With scalar-relativistic r2SCAN, we obtain for an isolated neutral Cd–Hf atom pair (lowest-energy state found, with respect to the isolated atoms) (remark: not checked against measurements; lacks spin-orbit coupling, which matters here) an interaction energy (1.1 Å apart) of 160.2 eV, an interaction energy (1.2 Å apart) of 104.5 eV, an interaction energy (1.3 Å apart) of 68.93 eV, an interaction energy (1.4 Å apart) of 45.92 eV, an interaction energy (1.5 Å apart) of 30.87 eV and an interaction energy (1.6 Å apart) of 20.92 eV.